| Crystal | Case | Functional | Remark | Quadrupole coupling C_Q of ¹⁷O [MHz] | Field-gradient asymmetry η |
|---|---|---|---|---|---|
| InGaZnO₄ (amorphous) | O atom (bonded to 1 In, 1 Ga and 1 Zn; 3.38 Å from the defect) at interstitial H (charge -1; as a hydroxyl; nearest metals Ga at 2.5 Å, Ga at 2.5 Å, Zn at 2.6 Å, Zn at 3.0 Å and In at 3.3 Å) | r2SCAN | such values missed their lab check; a learned potential made the glass; it may ionize in a larger cell; metals trap two of the electrons, and in HSE06 such forms are almost never as stable as charge +1; includes a lasting rearrangement of the glass | 5.19 | 0.70 |